{"formula": "NdAu2Si2", "sg": "#139", "xc": "r2SCAN", "ΔHf [eV/atom]": -0.7}
{"formula": "NaNbO2", "sg": "#194", "xc": "rev-vdW-DF2", "ΔHf [eV/atom]": -2.4}
{"formula": "ScAlN2", "sg": "R-3m", "xc": "r2SCAN+rVV10", "ΔHf [eV/atom]": -1.8}
{"formula": "SrMgSn2O6", "sg": "C2/m", "xc": "HSE06", "ΔHf [eV/atom]": -2.2}